{"compound": "α-cristobalite SiO2(101) with 4.9 single silanols per nm²", "system": "O atom (in GeH3O3; bonded to H and O; accepting an H bond from O, donating an H bond to O) of the adsorbed product of the step O-GeH3* + O3 → O-GeH2(OOOH)* (earlier: Ge2H6 binds at O-H and loses GeH3 as GeH4; GeH3 = germyl), coverage 0.61 per nm²", "method": "r2SCAN+rVV10", "remark": "the product may have lower forms", "bond length O-H [Å]": 0.98, "bond length O-O [Å]": 1.43, "hydrogen-bond length from H to its acceptor (accepted from O) [Å]": 1.88, "hydrogen-bond length from H to its acceptor (donated to O) [Å]": 1.94, "height above the adsorbate-free surface's top heavy atom [Å]": 1.4}
{"compound": "BF* dissociation to B* and F* on the Ir(100) surface", "method": "rev-vdW-DF2", "B-F distance in the transition state (breaking bond) [Å]": 2.10, "magnitude of the transition state's imaginary frequency (rigid slab) [cm-1]": 220, "net Bader charge on the adsorbate in the transition state [e]": -0.22, "zero-point correction to the forward barrier [eV]": -0.03}
{"compound": "subsurface interstitial N under the Al-terminated Al3Ti(110) surface", "system": "1.4 N atoms/nm², most stable site up to 2.15 Å deep", "method": "rev-vdW-DF2", "height of N above the clean surface's top atoms [Å]": -2.61, "distance from N to the nearest Ti [Å]": 1.97, "distance from N to the nearest Al [Å]": 1.99, "Bader charge of N [e]": -2.27}
{"compound": "4H-silicon carbide", "space_group": "#186", "system": "substitutional Al on the C site (AlC), 4H, hexagonal C site, q=+4, 1 unpaired e⁻, Al in a vacancy–interstitial-like position, 1·10²⁰ defects per cm³, free-carrier scattering neglected, orientation average", "method": "PBEsol (partly with r2SCAN force constants) + T-matrix and Boltzmann transport", "remark": "the same calculation in r2SCAN missed its lab check on dopants that give free carriers; the defect's scattering is probably a little low; leaves out scattering by the defect's spin or reorientation; rough, as its electronic state depends on the k-points; sensitive to a small gap between the defect's levels", "lattice thermal conductivity at 200 K [W/(m K)]": 178, "lattice thermal conductivity at 400 K [W/(m K)]": 91.0, "lattice thermal conductivity at 600 K [W/(m K)]": 66.0}
{"compound": "one Cs atom on free-standing monolayer 1H-NbS2 with two S vacancies, one in each face and as close as they can be", "method": "RPBE on rev-vdW-DF2 geometries", "remark": "the same calculation in r2SCAN+rVV10 missed its lab check", "energy relative to the free atom (at the transition state for passing through) [eV]": 1.95, "energy relative to an adatom on the pristine sheet (at the transition state for passing through) [eV]": 5.26}
{"compound": "the aqueous oxidation of the Si-Ge bond of Si(OH)3-Ge(GeH3)3 (a cluster model of SiGe) by HO2⁻", "system": "3 further explicit waters, etchant at 1 mol/L, multistep oxidation", "method": "r2SCAN-D4/SMD//B3LYP-D4", "remark": "this method missed its lab check; the change with temperature is unreliable; a structure keeps a stray imaginary mode; ωB97M-V's barriers for Ge and SiGe are far above those from measured etch rates", "log10 of the Eyring rate per bond in s⁻¹ (80 °C, 1 mol/L of etchant)": 7.4}
{"compound": "amorphous In-Ga-Zn oxide (In:Ga:Zn = 4:1:1)", "system": "O atom (of those within 4 Å) whose 1s level changes most at an O vacancy holding one H (charge +1)", "method": "r2SCAN meta-GGA", "remark": "such values missed their lab check; a learned potential made the glass; some sites include a lasting rearrangement of the glass", "size of the quadrupole coupling C_Q of ¹⁷O (mean over the 3 sites where it's bonded to 3 In and 1 Zn) [MHz]": 2.11, "size of the quadrupole coupling C_Q of ¹⁷O (mean over the 4 sites where it's bonded to 4 In) [MHz]": 2.03}
{"compound": "amorphous InGaZnO_x (In/Ga/Zn molar ratio 1/1/2)", "system": "O atom (bonded to 4 Zn; 2.87 Å from the defect) at an O vacancy holding two H (charge 0; as two H on metals; the missing O was bonded to 1 In, 1 Ga and 2 Zn; nearest metals In at 2.1 Å, Zn at 2.1 Å, Zn at 2.1 Å, Ga at 2.5 Å and Zn at 3.4 Å)", "method": "r2SCAN meta-GGA", "remark": "not checked against measurements; a learned potential made the glass; with the core hole its sign may differ", "initial-state O 1s binding-energy shift (relative to its element's mean in the defect-free film) [eV]": -0.15, "initial-state O 1s binding-energy shift (relative to the same atom without the defect) [eV]": 0.23}
{"compound": "fluorinated m-HfO2(-111), F areal density 18.3 × 10¹⁴ cm⁻²", "system": "reaction Hf(PMe3)2* + 4 F* → Hf vacancy + HfF4(PMe3)2(g) at a top Hf atom (originally bonded to 6 F; already out on the surface, 6.3 Å from its lattice site), surface: rebuilt, cell area: 1.31 nm²", "method": "HSE06-D3(BJ)//r2SCAN+rVV10", "remark": "not checked against measurements; a state may be metastable; the surface has many rebuilt forms, and lower ones may exist; the surface is metastable, as it has a lower form", "desorption energy of the etch product [eV]": 3.99}
{"compound": "amorphous In-Zn-O with In:Zn = 5:1", "system": "H atom (neighbours In at 1.80 Å (which has 5 O), In at 2.00 Å (5 O); nearest O at 2.44 and 2.53 Å) at an O vacancy holding two H (charge 0; as two H on metals; the missing O was bonded to 3 In; nearest metals In at 2.0 Å, In at 2.3 Å, In at 2.5 Å, Zn at 2.9 Å and In at 3.4 Å)", "method": "r2SCAN meta-GGA", "remark": "such values missed their lab check, which had only other elements; a learned potential made the glass", "quadrupole coupling C_Q of ²H [MHz]": 0.071, "field-gradient asymmetry η": 0.09}
{"compound": "PZT 50/50", "space_group": "#160", "system": "substitutional Co on the Zr site (CoZr)", "method": "HSE06 hybrid DFT", "remark": "this charge state isn't settled", "distance from the Co atom to its nearest neighbour, O (charge +4) [Å]": 1.79, "displacement of the Co atom from the lattice site (charge +4) [Å]": 0.22, "distance from the Co atom to its nearest neighbour, O (charge -1) [Å]": 1.86, "displacement of the Co atom from the lattice site (charge -1) [Å]": 0.13, "distance from the Co atom to its nearest neighbour, O (charge -2) [Å]": 2.03, "displacement of the Co atom from the lattice site (charge -2) [Å]": 0.11}
{"compound": "zinc-blende GaP", "space_group": "F-43m", "system": "P on Ga's site, net spin 0 μB at charge +2 and 1 μB at charge +1", "method": "HISS", "remark": "this method missed its lab check", "transition level above valence band (+2/+1) [eV]": 1.30, "transition level below conduction band (+2/+1) [eV]": 1.24}
{"compound": "interstitially incorporated O close to where an amorphous Al2O3 film meets bixbyite-phase In2O3(001)", "system": "2.7 Å into the amorphous Al2O3 from interface 2, bonded to 1 Al + 1 In + 1 O at charge +2, bonded to 3 Al at charge -2, Fermi level at the VBM of bixbyite In2O3, against O2 molecules", "method": "HSE06 hybrid DFT", "remark": "one site in one model; not checked against measurements", "formation energy (charge 0) [eV]": 0.83}
{"compound": "TiI4···CH3C(O)OH reactant complex on the gas-phase protonolysis pathway to Ti(CH3C(O)O)I3 + HI", "system": "spin multiplicity 1", "method": "ωB97X-D3(BJ)", "H-I distance (bond that the reaction forms) [Å]": 2.44, "H-I Mayer bond order (bond that the reaction forms)": 0.17}
{"compound": "bromine-passivated Si(100)-2×1 surface with a single Br on every dimer atom", "system": "surface Si atom (bonded to 3 Si, and to C of the adsorbate; 2.0 Å below the adsorbate-free surface's top heavy atom) beside reacted GaMe3 (split into C2H6BrGa (with Br from the slab, with no bond to the surface) and CH3 (on Si)), adsorption density 0.85 nm⁻²", "method": "r2SCAN+rVV10", "remark": "other products may be lower", "shortest bond length Si-Si [Å]": 2.36, "longest bond length Si-Si [Å]": 2.41, "bond length Si-C (to the adsorbate) [Å]": 1.88}
{"compound": "amorphous In-Ga-Zn oxide (In:Ga:Zn = 1:4:1)", "system": "Ga atom (bonded to 4 O; 2.31 Å from the defect) at an O vacancy (charge +2; the missing O was bonded to 3 Ga; nearest metals Ga at 1.7 Å, Ga at 2.3 Å, Ga at 2.3 Å, Ga at 3.4 Å and Ga at 3.6 Å)", "method": "HSE06 on r2SCAN geometries", "remark": "such values missed their lab check; a learned potential made the glass", "quadrupole coupling C_Q of ⁷¹Ga [MHz]": 20.9}
{"compound": "release of adsorbed cyclopentadienyl and SiH3 from cyclo[CH(SiH3)CHCHCHCH]* on Si-terminated ZrSi2(021) (axis setting c < a < b)", "method": "rev-vdW-DF2", "remark": "not checked against measurements", "reaction energy (each species adsorbed separately) [eV]": -0.75}
{"compound": "wurtzite GaN with 33.3% Gd on the cation sublattice", "system": "ε = +1% (biaxial), (0001) film, Ga32Gd16N48 SQS supercell, collective wurtzite-to-wurtzite inversion via the layered-hexagonal geometry", "method": "r2SCAN+rVV10", "spontaneous polarization (half the charge switched along c) [μC/cm²]": 102.6, "mean travel of the anions relative to the cations [Å]": 1.143, "effective charge of an anion over its travel [e]": -3.04}
{"compound": "W(110)/a-SiO2/W(110) MIM structure with 1.8 added oxygen atoms per nm²", "system": "added O atom (bonded to 3 W at 1.99 to 2.13 Å; 1.2 Å outside the electrode's outer plane) at interstitial O (1.2 Å outside the electrode's outer plane) in a stack", "method": "r2SCAN ΔSCF", "remark": "atoms' shifts narrowly missed their lab check; one small model of the interface; the stack has a lower, rebuilt form; the oxide's binding energies are probably too high", "core-level O 1s binding energy (from the Fermi level, calibrated to one measured line) [eV]": 530.43}
{"compound": "ligand-exchange pathway from NbH2F3 + BH3 to NbH3F2 + BH2F in the gas phase", "method": "ωB97X-D3(BJ)", "reaction entropy at 298 K and 1 bar [J/(mol K)]": 13.8, "zero-point contribution to the reaction enthalpy [kJ/mol]": 1.2}
{"compound": "reaction PtCl2(CO)2* → PtCl2(CO)* + CO* on Si-terminated PtSi(011) (axes b < a < c) precovered with 17.7 Pt per nm²", "system": "A = 1.58 nm²", "method": "RPBE//rev-vdW-DF2", "remark": "the surface itself rearranges; an adsorbed state may be short-lived", "activation barrier from the adsorbed reactant [eV]": 0.01}
{"compound": "zinc-blende ZnS", "space_group": "F-43m", "system": "vacancy of S, net spin 1 μB at charge -1 and 0 μB at charge -2", "method": "DD-r2SCAN", "remark": "such values missed their lab check", "emission width at 0 K (hole capture at charge -2) [eV]": 0.26}
{"compound": "monoclinic hafnium oxide", "space_group": "#14", "system": "Nb–F defect pair (Nb_Hf–F_i), charge -1, spin 1/2, about C1 symmetry, nucleus: Nb with 7 O at 2.02 to 2.35 Å and 1 F at 2.50 Å, part of the defect and with the most spin", "method": "r2SCAN on HSE06 geometries", "net spin on the atom (in its Voronoi cell) [electrons]": 0.783}
{"compound": "monoclinic (P21/c) ZrO2 with Lu on 6.25% of the cation sites and compensating vacancies on 1.56% of the O sites", "system": "clamped to the polar phase's (001) plane at +2% biaxial strain, in its own lowest orientation, one quasi-random Zr30Lu2O63 cell", "method": "DFT (PBEsol)", "remark": "not checked against measurements", "energy relative to the polar Pca21 film [meV per formula unit]": -77.1}